At the r²SCAN+rVV10 level, a bilayer of H-WSTe (S-W-Te from the bottom) sliding from AbA BaB to AbA CbC stacking (sites lettered from the bottom, anions in capitals) (remark: not checked against measurements; rough, as the gap is nearly or fully closed) shows a change in the electrostatic potential jump, upper minus lower vacuum of -35.9 mV, a 2D switchable OOP polarization (half the absolute change in dipole moment per area) of 0.159 pC/m, an interlayer binding energy per unit area in the AbA BaB configuration of 23.09 meV/Å^2, an E_barrier for sliding from AbA BaB of 28.98 meV per unit cell, an interlayer sliding barrier per unit area starting from the AbA BaB configuration of 2.982 meV/Å^2 and an energy barrier Eb for sliding away from the AbA CbC registry of 3.27 meV per unit cell.
According to HSE06-D3(BJ) on r²SCAN+rVV10 geometries, a ZrS2-supported SnSSe layer (S-Sn-Se bottom to top) under the AbC AbC → AbC BcA sliding transition (stacking order: bottom → top, anions: uppercase, in-plane lattices: strained to match) (remark: not checked against measurements) has a change in the electrostatic potential jump, upper minus lower vacuum of -5.5 mV and a 2D switchable OOP polarization (half the absolute change in dipole moment per area) of 0.024 pC/m.
According to HSE06-D3(BJ) on r²SCAN+rVV10 geometries, a bilayer of GaSe-type GaInSe2 (Se-In-Ga-Se from the bottom) on ZrSe2 sliding from AbC AbbA to AbC BccB stacking (stacking order: bottom → top, anions: uppercase, in-plane lattices: strained to match) (remark: not checked against measurements) has a change in the electrostatic potential jump, upper minus lower vacuum of -34.3 mV and a 2D switchable OOP polarization (half the absolute change in dipole moment per area) of 0.152 pC/m.
According to HSE06-D3(BJ) on r²SCAN+rVV10 geometries, MoSSe bilayer sliding from AbA BcB to AbA CaC stacking, lower layer Se-Mo-S and upper layer S-Mo-Se from the bottom (in-plane lattice strained -4% along both axes, site letters run upward, cations lowercase and anions uppercase) (remark: not checked against measurements) has a change in the electrostatic potential jump, upper minus lower vacuum of 99.4 mV and a 2D switchable OOP polarization (half the absolute change in dipole moment per area) of 0.440 pC/m.
At the optB86b-vdW level, a bilayer of GaSe-type Ga2SeTe (Te-Ga-Ga-Se from the bottom) on ZrSe2 sliding from AbC AbbA to AbC BccB stacking (sites lettered from the bottom, anions in capitals, strained to a common lattice) (remark: not checked against measurements; rough, as the gap is nearly or fully closed) shows a change in the electrostatic potential jump, upper minus lower vacuum of -11.3 mV and a 2D switchable OOP polarization (half the absolute change in dipole moment per area) of 0.050 pC/m.